Relaxed structures from a DFT study of Pd on Ge's site at the 30° Shockley partial in Ge (Fd-3m)

They can include metastable forms and reference structures, such as a clean host or a free molecule. Learned potentials proposed many of the starting structures, and made any amorphous part.

The defect in the dipole's cell (Ge575Pd, charge -2), relaxed in r2SCAN:
576
Lattice="21.4749 -19.7064 0.976 20.3655 19.7064 -0.8394 0 0 16.0607" pbc="T T T"
Ge 12.511 9.422 -0.336
Ge 28.775 10.252 -0.274
Ge 17.227 6.144 -0.16
Ge 26.506 6.956 -0.174
Ge 26.476 9.407 -0.192
Ge 14.851 10.237 -0.219
Ge 14.869 12.708 -0.202
Ge 17.284 3.686 -0.088
Ge 24.262 3.682 -0.062
Ge 24.199 6.136 -0.126
Ge 19.549 6.959 -0.129
Ge 19.525 9.418 -0.149
Ge 21.845 10.235 -0.143
Ge 21.848 12.694 -0.117
Ge 17.208 13.524 -0.131
Ge 24.165 13.513 -0.143
Ge 17.259 15.988 -0.054
Ge 24.2 15.971 -0.079
Ge 21.957 2.86 -0.041
Ge 19.603 16.81 -0.029
Ge 19.757 -0.416 0.093
Ge 15.201 0.404 0.079
Ge 22.057 0.404 0.078
Ge 29.225 0.441 0.083
Ge 19.896 -2.87 0.196
Ge 12.936 -0.429 0.158
Ge 12.97 -2.9 0.288
Ge 26.91 -2.856 0.285
Ge 29.325 -6.955 0.431
Ge 10.747 -6.301 0.46
Ge 31.655 -6.094 0.529
Ge 10.74 -3.894 0.459
Ge 31.678 -3.605 0.487
Ge 8.41 -7.023 0.586
Ge 6.137 -2.894 0.701
Ge 34.057 -2.845 0.776
Ge 6.196 -0.408 0.874
Ge 34.097 -0.379 0.996
Ge 3.938 0.427 0.97
Ge 41.256 -0.423 1.113
Ge 38.96 0.415 1.169
Ge 4.226 2.885 1.195
Ge 6.597 3.685 1.277
Ge 6.644 6.153 1.366
Ge 34.54 3.801 1.469
Ge 34.598 6.227 1.53
Ge 8.994 6.939 1.58
Ge 11.343 10.271 1.643
Ge 13.712 6.135 1.749
Ge 29.972 7.003 1.686
Ge 29.947 9.442 1.7
Ge 9.597 -0.652 1.794
Ge 11.436 2.809 1.755
Ge 32.337 2.794 1.757
Ge 13.757 3.669 1.836
Ge 27.682 6.142 1.819
Ge 16.042 6.958 1.83
Ge 16.027 9.423 1.804
Ge 25.317 10.225 1.824
Ge 25.312 12.675 1.844
Ge 18.467 2.862 1.944
Ge 25.443 2.865 1.944
Ge 27.742 3.685 1.886
Ge 20.719 6.136 1.889
Ge 23.033 6.953 1.88
Ge 23.005 9.408 1.861
Ge 18.356 10.24 1.853
Ge 18.366 12.703 1.879
Ge 20.694 13.52 1.898
Ge 25.575 0.408 2.041
Ge 20.78 3.679 1.952
Ge 20.741 15.98 1.97
Ge 23.066 16.806 1.952
Ge 16.293 -0.419 2.138
Ge 23.273 -0.415 2.071
Ge 11.748 0.382 2.138
Ge 18.595 0.407 2.098
Ge 18.751 -16.817 2.178
Ge 21.074 -15.991 2.16
Ge 21.13 -13.531 2.24
Ge 21.081 -3.686 2.212
Ge 16.425 -2.875 2.227
Ge 23.394 -2.87 2.22
Ge 30.385 -0.337 2.212
Ge 16.533 -12.668 2.296
Ge 23.456 -12.714 2.259
Ge 23.477 -10.253 2.292
Ge 16.535 -10.224 2.329
Ge 18.843 -9.408 2.288
Ge 25.805 -9.439 2.344
Ge 18.821 -6.956 2.278
Ge 25.802 -6.975 2.326
Ge 14.174 -6.164 2.346
Ge 21.134 -6.141 2.268
Ge 14.131 -3.71 2.292
Ge 28.113 -3.681 2.318
Ge 28.127 -6.149 2.412
Ge 9.58 -3.009 2.433
Ge 30.434 -2.803 2.435
Ge 30.489 -10.281 2.511
Ge 11.897 -9.46 2.456
Ge 11.883 -7.022 2.479
Ge 32.83 -6.949 2.574
Ge 7.254 -6.218 2.612
Pd 32.595 0.506 2.608
Ge 7.275 -3.779 2.653
Ge 35.172 -6.142 2.761
Ge 35.197 -3.668 2.824
Ge 7.573 0.375 2.797
Ge 37.559 -2.873 2.925
Ge 2.819 -0.427 2.97
Ge 0.533 0.416 3.025
Ge 37.687 -0.395 3.113
Ge 35.363 0.462 3.145
Ge 7.798 2.823 3.266
Ge 35.672 2.914 3.42
Ge 10.175 6.08 3.624
Ge 33.424 7.009 3.559
Ge 10.171 3.583 3.686
Ge 31.14 3.846 3.656
Ge 31.096 6.258 3.7
Ge 12.511 6.939 3.728
Ge 12.513 9.424 3.679
Ge 28.792 10.235 3.737
Ge 26.516 6.961 3.831
Ge 26.482 9.413 3.82
Ge 14.848 10.25 3.794
Ge 14.858 12.726 3.809
Ge 14.954 2.853 3.889
Ge 28.903 2.873 3.895
Ge 17.278 3.677 3.929
Ge 24.268 3.679 3.945
Ge 17.221 6.138 3.855
Ge 24.209 6.136 3.885
Ge 19.544 6.956 3.886
Ge 19.524 9.416 3.863
Ge 21.846 10.234 3.87
Ge 21.856 12.694 3.893
Ge 17.199 13.533 3.882
Ge 24.176 13.514 3.868
Ge 24.22 15.973 3.928
Ge 28.927 0.398 4.045
Ge 21.963 2.861 3.97
Ge 17.243 16 3.954
Ge 19.584 16.816 3.985
Ge 19.805 -0.414 4.095
Ge 26.656 -0.417 4.099
Ge 15.079 0.401 4.126
Ge 22.106 0.405 4.076
Ge 22.209 -16.818 4.16
Ge 17.615 -15.974 4.207
Ge 24.549 -15.99 4.187
Ge 17.6 -3.694 4.235
Ge 19.904 -2.869 4.208
Ge 12.77 -0.456 4.236
Ge 17.666 -13.517 4.283
Ge 24.614 -13.529 4.269
Ge 19.979 -12.699 4.256
Ge 26.954 -12.719 4.339
Ge 19.994 -10.241 4.292
Ge 15.367 -9.42 4.347
Ge 22.312 -9.427 4.296
Ge 15.347 -6.971 4.342
Ge 22.296 -6.968 4.285
Ge 24.616 -6.157 4.315
Ge 17.653 -6.147 4.287
Ge 24.573 -3.698 4.251
Ge 12.973 -2.903 4.31
Ge 26.886 -2.868 4.283
Ge 13.068 -10.267 4.432
Ge 26.983 -10.25 4.365
Ge 29.331 -6.955 4.445
Ge 29.321 -9.436 4.491
Ge 10.7 -6.173 4.484
Ge 10.684 -3.71 4.49
Ge 31.675 -3.609 4.487
Ge 8.406 -7.024 4.601
Ge 31.667 -6.098 4.552
Ge 6.181 -2.926 4.704
Ge 34.045 -2.831 4.844
Ge 6.394 -0.459 4.818
Ge 4.09 0.405 4.931
Ge 32.159 0.658 5.026
Ge 41.159 -0.413 5.129
Ge 34.324 -0.387 5.224
Ge 38.85 0.424 5.174
Ge 4.248 2.874 5.196
Ge 6.61 3.676 5.271
Ge 6.654 6.146 5.37
Ge 34.56 3.773 5.467
Ge 34.579 6.209 5.545
Ge 32.258 3.005 5.643
Ge 9 6.936 5.592
Ge 29.958 7.017 5.742
Ge 29.943 9.452 5.743
Ge 11.345 10.268 5.661
Ge 11.405 2.793 5.784
Ge 13.703 6.123 5.768
Ge 27.668 6.154 5.841
Ge 16.036 6.952 5.843
Ge 16.024 9.42 5.812
Ge 25.316 10.221 5.837
Ge 13.74 3.652 5.856
Ge 27.719 3.699 5.884
Ge 20.722 6.136 5.899
Ge 23.035 6.952 5.889
Ge 23.004 9.406 5.873
Ge 18.356 10.237 5.864
Ge 18.37 12.701 5.883
Ge 25.308 12.671 5.863
Ge 20.699 13.52 5.905
Ge 30.195 -0.373 6.042
Ge 18.473 2.86 5.955
Ge 25.427 2.864 5.967
Ge 20.784 3.679 5.964
Ge 20.749 15.981 5.969
Ge 23.077 16.808 5.954
Ge 16.33 -0.421 6.104
Ge 23.232 -0.419 6.124
Ge 18.623 0.407 6.08
Ge 25.522 0.407 6.101
Ge 18.73 -16.815 6.197
Ge 21.061 -15.99 6.182
Ge 21.072 -3.691 6.23
Ge 16.43 -2.876 6.234
Ge 23.384 -2.874 6.236
Ge 21.123 -13.529 6.256
Ge 16.52 -12.685 6.307
Ge 23.451 -12.707 6.277
Ge 16.524 -10.235 6.344
Ge 23.477 -10.246 6.308
Ge 18.835 -9.418 6.305
Ge 18.812 -6.964 6.299
Ge 25.802 -6.967 6.34
Ge 21.125 -6.148 6.287
Ge 14.137 -3.713 6.315
Ge 28.098 -3.672 6.334
Ge 11.579 0.358 6.261
Ge 11.896 -9.463 6.442
Ge 25.807 -9.432 6.361
Ge 11.886 -7.027 6.443
Ge 14.179 -6.166 6.354
Ge 28.131 -6.141 6.421
Ge 30.424 -2.81 6.419
Ge 30.493 -10.285 6.525
Ge 32.836 -6.953 6.594
Ge 7.247 -6.224 6.633
Ge 9.548 -2.999 6.581
Ge 7.253 -3.787 6.7
Ge 35.177 -6.146 6.793
Ge 35.212 -3.671 6.864
Ge 2.871 -0.422 6.912
Ge 7.392 0.412 6.918
Ge 37.574 -2.877 6.958
Ge 0.576 0.417 6.971
Ge 37.72 -0.405 7.208
Ge 9.53 -0.647 7.255
Ge 35.416 0.455 7.309
Ge 7.764 2.844 7.297
Ge 35.643 2.919 7.458
Ge 10.168 6.081 7.643
Ge 33.425 7.016 7.579
Ge 10.153 3.588 7.71
Ge 31.146 3.733 7.718
Ge 31.125 6.186 7.721
Ge 12.507 6.935 7.745
Ge 12.516 9.417 7.693
Ge 26.473 9.411 7.838
Ge 14.854 10.235 7.809
Ge 28.772 10.256 7.754
Ge 14.878 12.707 7.821
Ge 14.97 2.852 7.9
Ge 28.866 2.898 7.903
Ge 17.287 3.683 7.94
Ge 17.23 6.141 7.866
Ge 24.194 6.137 7.904
Ge 19.551 6.958 7.898
Ge 26.499 6.961 7.851
Ge 19.527 9.417 7.876
Ge 21.848 10.234 7.884
Ge 21.85 12.693 7.907
Ge 17.217 13.52 7.895
Ge 24.167 13.512 7.883
Ge 24.201 15.97 7.945
Ge 29.028 0.446 8.034
Ge 21.951 2.86 7.99
Ge 24.256 3.682 7.965
Ge 17.275 15.982 7.965
Ge 19.616 16.809 7.997
Ge 19.753 -0.417 8.127
Ge 26.738 -0.41 8.104
Ge 15.205 0.404 8.109
Ge 22.052 0.404 8.111
Ge 22.224 -16.819 8.163
Ge 17.601 -15.981 8.233
Ge 24.564 -15.993 8.188
Ge 19.894 -2.872 8.227
Ge 12.938 -0.429 8.189
Ge 17.654 -13.523 8.302
Ge 24.621 -13.531 8.275
Ge 19.973 -12.704 8.275
Ge 26.962 -12.726 8.347
Ge 19.991 -10.245 8.308
Ge 22.312 -9.426 8.314
Ge 22.298 -6.967 8.301
Ge 24.62 -6.151 8.331
Ge 17.64 -6.147 8.305
Ge 17.59 -3.692 8.253
Ge 24.57 -3.69 8.266
Ge 12.97 -2.9 8.318
Ge 26.891 -2.866 8.307
Ge 26.986 -10.254 8.377
Ge 13.048 -10.244 8.449
Ge 15.359 -9.426 8.364
Ge 15.334 -6.976 8.36
Ge 29.323 -9.435 8.503
Ge 29.328 -6.951 8.458
Ge 10.746 -6.301 8.49
Ge 10.74 -3.894 8.489
Ge 31.664 -3.596 8.503
Ge 8.408 -7.02 8.617
Ge 31.664 -6.092 8.562
Ge 6.138 -2.895 8.726
Ge 34.038 -2.827 8.883
Ge 6.195 -0.409 8.892
Ge 3.937 0.426 8.984
Ge 41.291 -0.424 9.12
Ge 39.008 0.417 9.166
Ge 4.228 2.884 9.22
Ge 34.246 -0.372 9.336
Ge 6.598 3.684 9.304
Ge 6.647 6.152 9.394
Ge 34.559 3.77 9.517
Ge 34.578 6.209 9.566
Ge 8.996 6.937 9.609
Ge 29.953 7.026 9.724
Ge 29.938 9.46 9.738
Ge 11.348 10.267 9.671
Ge 9.594 -0.652 9.822
Ge 11.438 2.807 9.784
Ge 32.253 3.009 9.763
Ge 13.715 6.131 9.779
Ge 16.035 9.411 9.825
Ge 13.758 3.667 9.867
Ge 27.717 3.702 9.92
Ge 20.718 6.138 9.92
Ge 27.667 6.157 9.854
Ge 16.046 6.95 9.856
Ge 23.033 6.954 9.913
Ge 23.004 9.409 9.892
Ge 18.361 10.234 9.881
Ge 25.315 10.227 9.856
Ge 18.376 12.696 9.904
Ge 25.31 12.678 9.875
Ge 20.702 13.516 9.926
Ge 18.467 2.863 9.977
Ge 25.425 2.867 9.98
Ge 20.781 3.68 9.986
Ge 20.753 15.975 9.995
Ge 23.075 16.805 9.979
Ge 23.251 -0.416 10.118
Ge 30.087 -0.39 10.105
Ge 18.598 0.408 10.134
Ge 25.546 0.41 10.092
Ge 18.759 -16.817 10.205
Ge 21.081 -15.987 10.189
Ge 21.073 -3.69 10.245
Ge 16.295 -0.418 10.172
Ge 11.746 0.381 10.168
Ge 21.134 -13.527 10.269
Ge 16.521 -12.687 10.33
Ge 23.461 -12.71 10.288
Ge 23.48 -10.247 10.323
Ge 18.834 -9.419 10.319
Ge 18.813 -6.965 10.31
Ge 21.126 -6.147 10.3
Ge 14.13 -3.709 10.323
Ge 16.424 -2.874 10.258
Ge 23.385 -2.872 10.254
Ge 16.523 -10.237 10.36
Ge 25.81 -9.433 10.373
Ge 25.801 -6.969 10.356
Ge 14.172 -6.162 10.377
Ge 28.13 -6.146 10.439
Ge 28.089 -3.679 10.359
Ge 30.411 -2.822 10.445
Ge 32.243 0.648 10.396
Ge 30.493 -10.282 10.54
Ge 11.894 -9.457 10.489
Ge 11.881 -7.019 10.511
Ge 9.578 -3.008 10.462
Ge 32.843 -6.953 10.602
Ge 7.251 -6.214 10.644
Ge 7.272 -3.776 10.684
Ge 35.193 -6.166 10.795
Ge 7.565 0.374 10.824
Ge 35.238 -3.698 10.866
Ge 37.607 -2.895 10.958
Ge 2.839 -0.429 10.991
Ge 0.562 0.417 11.041
Ge 37.896 -0.434 11.166
Ge 35.639 0.402 11.242
Ge 7.798 2.821 11.293
Ge 35.697 2.887 11.466
Ge 33.43 7.011 11.599
Ge 10.17 3.579 11.715
Ge 10.175 6.075 11.653
Ge 31.093 6.291 11.737
Ge 12.515 9.416 11.708
Ge 31.113 3.883 11.751
Ge 12.511 6.933 11.757
Ge 14.856 10.224 11.817
Ge 28.788 10.243 11.776
Ge 14.879 12.689 11.832
Ge 14.955 2.853 11.919
Ge 28.882 2.892 11.926
Ge 17.222 6.137 11.886
Ge 24.206 6.138 11.921
Ge 19.544 6.956 11.918
Ge 26.512 6.965 11.873
Ge 19.525 9.416 11.895
Ge 26.479 9.417 11.855
Ge 21.846 10.235 11.902
Ge 21.856 12.695 11.926
Ge 17.214 13.513 11.913
Ge 24.175 13.515 11.901
Ge 21.963 2.863 12.007
Ge 17.278 3.678 11.962
Ge 24.268 3.682 11.989
Ge 17.27 15.974 11.989
Ge 24.22 15.974 11.962
Ge 19.607 16.807 12.015
Ge 19.808 -0.412 12.136
Ge 26.661 -0.409 12.147
Ge 22.109 0.408 12.128
Ge 28.931 0.421 12.101
Ge 22.221 -16.817 12.186
Ge 17.634 -15.981 12.241
Ge 24.558 -15.988 12.214
Ge 19.901 -2.868 12.241
Ge 15.076 0.401 12.157
Ge 17.669 -13.523 12.316
Ge 24.619 -13.527 12.298
Ge 19.984 -12.701 12.288
Ge 19.993 -10.243 12.323
Ge 22.313 -9.426 12.328
Ge 22.296 -6.967 12.317
Ge 24.618 -6.152 12.348
Ge 17.652 -6.147 12.319
Ge 17.598 -3.693 12.265
Ge 24.57 -3.693 12.285
Ge 12.971 -2.902 12.341
Ge 26.886 -2.862 12.331
Ge 12.768 -0.455 12.265
Ge 26.959 -12.716 12.367
Ge 26.987 -10.246 12.395
Ge 15.366 -9.42 12.378
Ge 15.346 -6.97 12.372
Ge 13.067 -10.264 12.463
Ge 29.326 -9.433 12.518
Ge 29.337 -6.948 12.474
Ge 10.697 -6.169 12.515
Ge 10.681 -3.706 12.521
Ge 31.689 -3.597 12.517
Ge 8.403 -7.016 12.636
Ge 31.676 -6.093 12.57
Ge 6.18 -2.924 12.737
Ge 34.089 -2.859 12.874
Ge 6.391 -0.457 12.852
Ge 4.086 0.405 12.968
Ge 32.338 0.637 12.969
Ge 34.489 -0.422 13.229
Ge 41.248 -0.426 13.168
Ge 38.975 0.416 13.223
Ge 4.249 2.874 13.228
Ge 6.612 3.675 13.3
Ge 6.654 6.145 13.4
Ge 34.594 3.77 13.506
Ge 34.593 6.209 13.579
Ge 9 6.934 13.619
Ge 32.299 2.988 13.665
Ge 11.344 10.266 13.685
Ge 11.405 2.791 13.814
Ge 13.702 6.122 13.799
Ge 29.968 7.01 13.793
Ge 16.025 9.415 13.846
Ge 29.945 9.45 13.775
Ge 13.739 3.651 13.887
Ge 27.737 3.695 13.944
Ge 20.72 6.138 13.933
Ge 27.676 6.151 13.876
Ge 16.035 6.949 13.876
Ge 23.034 6.954 13.925
Ge 23.003 9.408 13.907
Ge 18.356 10.234 13.899
Ge 25.314 10.223 13.873
Ge 18.372 12.697 13.923
Ge 25.306 12.673 13.897
Ge 20.7 13.517 13.941
Ge 30.308 -0.351 14.033
Ge 18.472 2.863 13.989
Ge 25.441 2.865 14.006
Ge 20.783 3.681 13.999
Ge 20.752 15.978 14.009
Ge 23.078 16.808 13.991
Ge 16.328 -0.42 14.135
Ge 18.618 0.409 14.114
Ge 18.759 -16.815 14.23
Ge 21.081 -15.984 14.21
Ge 23.267 -0.413 14.169
Ge 25.572 0.411 14.172
Ge 21.134 -13.524 14.288
Ge 16.53 -12.682 14.339
Ge 23.46 -12.702 14.306
Ge 23.483 -10.24 14.339
Ge 18.838 -9.416 14.336
Ge 18.815 -6.961 14.329
Ge 21.128 -6.144 14.319
Ge 14.137 -3.713 14.344
Ge 21.074 -3.687 14.261
Ge 16.429 -2.876 14.265
Ge 23.387 -2.87 14.273
Ge 11.576 0.357 14.291
Ge 16.527 -10.232 14.374
Ge 25.814 -9.424 14.391
Ge 25.812 -6.957 14.37
Ge 14.178 -6.165 14.385
Ge 28.118 -3.656 14.372
Ge 11.896 -9.459 14.473
Ge 11.885 -7.023 14.472
Ge 28.143 -6.13 14.451
Ge 30.455 -2.8 14.456
Ge 30.492 -10.286 14.555
Ge 32.834 -6.955 14.623
Ge 9.547 -2.997 14.613
Ge 7.245 -6.22 14.667
Ge 7.251 -3.784 14.734
Ge 35.19 -6.192 14.802
Ge 35.234 -3.736 14.879
Ge 37.586 -2.898 14.974
Ge 2.879 -0.423 14.963
Ge 0.588 0.415 15.034
Ge 7.389 0.413 14.954
Ge 37.806 -0.429 15.205
Ge 9.527 -0.646 15.288
Ge 35.536 0.44 15.293
Ge 7.762 2.846 15.33
Ge 35.669 2.913 15.501
Ge 33.434 7.02 15.61
Ge 10.153 3.589 15.738
Ge 10.165 6.082 15.674
Ge 31.155 6.137 15.748
Ge 31.232 3.668 15.809
Ge 12.505 6.938 15.774
Ge 14.969 2.853 15.931
Ge 28.928 2.88 15.941
Ge 22.227 -16.819 16.199
Ge 24.566 -15.993 16.22
Ge 26.869 -0.396 16.156
Ge 17.617 -15.977 16.257
Ge 17.665 -13.519 16.333
Ge 24.621 -13.531 16.308
Ge 19.981 -12.7 16.304
Ge 19.998 -10.24 16.338
Ge 22.317 -9.421 16.343
Ge 22.307 -6.961 16.33
Ge 17.643 -6.146 16.335
Ge 17.592 -3.69 16.282
Ge 24.586 -3.681 16.294
Ge 26.962 -12.727 16.377
Ge 26.985 -10.255 16.409
Ge 15.363 -9.424 16.394
Ge 15.336 -6.975 16.389
Ge 24.63 -6.143 16.363
Ge 13.052 -10.242 16.474
Ge 29.32 -9.437 16.532
